Simulation summary

r2SCAN meta-GGA run on Yb₃Ag₂ (P4/mbm, tetragonal) finished: width of hyperbolic range = 0.00 eV, mean interband ε2 from 800 to 2500 nm = 50
r2SCAN meta-GGA run on GdIrCu (Imma) finished: states at the Fermi level = 0.47 per eV per atom
r2SCAN meta-GGA run on La₅Mg₈Ge₈ (C2/m, monoclinic) finished: plasma frequency = 1.45 eV, rms Fermi velocity = 2.73 ×10⁵ m/s, resistivity times mean free path = 69.7 ×10⁻¹⁶ Ω m², lowest plasma frequency = 1.00 eV, highest plasma frequency = 2.01 eV, resistivity times mean free path along best axis = 40.5 ×10⁻¹⁶ Ω m²
r2SCAN shifted to the HSE06 gap run on NaTlP2O7 (P-1) finished: onset of direct absorption at 1 per μm = 4.19 eV, calculated onset above band gap = 0.64 eV, onset of direct absorption at 10 per μm = 4.90 eV, direct absorption at 589 nm = 0.00 per μm, efficiency of an ideal solar cell 0.5 μm thick by direct absorption = 0.0 %
r2SCAN meta-GGA run on Ti₄NbGe₃ (I4/mcm, tetragonal) (remark: metallic, and in good metals electrons carry most of the heat) finished: bulk over shear modulus = 1.99, longitudinal sound speed = 6.17 km/s, transverse sound speed = 3.39 km/s, mean sound speed = 3.77 km/s, Debye temperature = 445 K, minimum lattice thermal conductivity = 1.1 W/(m K)
HSE06 hybrid DFT run on Cs₃K(SeO₃)₂ (P-3m1, trigonal) finished: calculated least direct gap = 5.54 eV, calculated band gap with spin-orbit coupling = 5.51 eV
r2SCAN+U run on Sr₂CoMoO₆ (P-1, triclinic) finished: electron density of states mass = 2.7 m_e, effective density of conduction states at 300 K = 1.1e+20 per cm³, distance to the next conduction band of its spin = 0.22 eV, hole mass = 4.8 m_e, hole density of states mass = 7.1 m_e, effective density of valence states at 300 K = 4.8e+20 per cm³
r2SCAN meta-GGA run on Y₅Sc₅Sn₆ (Amm2, orthorhombic) finished: states at Fermi level with spin-orbit coupling = 0.52 per eV per atom
r2SCAN+rVV10 run on LiCaPaS₄ (Imma, orthorhombic) finished: energy of formation = -1.90 eV per atom
r2SCAN meta-GGA run on Pt3Ga7 (Im-3m) finished: mean Bader basin volume (Pt) = 22.0 Å³, mean Bader basin volume (Ga) = 14.9 Å³
r2SCAN meta-GGA run on YAg₂SnS₄ (P2/m, monoclinic) finished: width of hyperbolic range = 0.21 eV, mean interband ε2 from 800 to 2500 nm = 0.78
r2SCAN meta-GGA run on Ti₈C₄N₃ (C2/m, monoclinic) finished: elastic constant (C44) = 180 GPa, elastic constant (C55) = 186 GPa, elastic constant (C66) = 187 GPa, elastic constant (C15) = -0.5 GPa, elastic constant (C25) = 0.6 GPa, elastic constant (C35) = -0.7 GPa